Crystal; Symmetry; Theory; ⟨V_Bader⟩(Y) [Å3]; ⟨V_Bader⟩(Pd) [Å3]; ⟨V_Bader⟩(Se) [Å3]
Y3PdSe2; Fddd; DFT-r2SCAN; 16.1; 33.8; 32.2